Computed values

gas-phase dissociative electron attachment e⁻ + GaMe2(dmae) → GaMe(dmae)⁻ + CH3, dmae: 2-dimethylaminoethoxo; ωB97M-V//ωB97X-D3(BJ) (remark: not checked against measurements); thermochemical threshold energy at 0 K 2.41 eV